At the r2SCAN level, oxygen interstitial close to the amorphous HfO2/amorphous SiO2 interface (3.4 Å from interface 2 in a-HfO2, bonded to 2 O for q = +2 and to 4 Hf for q = -2) (remark: one site in one model; a metastable level in HSE06; the glass itself may hold the carrier; includes a wider rearrangement of the stack; the defect moves or rebonds away from this site; the same calculation in HSE06 missed its lab check) shows a transition level above valence band of amorphous HfO2 (-1/-2) of 0.93 eV.